formula	symmetry	method	remark	formation energy referenced to the Cm phases of WMo3P6As2 and WMo3P6Sb2 [meV/atom]
Mo3WP6SbAs	Cm, #8	r²SCAN+rVV10	doubtful: it includes the strain energy of another functional's geometry	2.648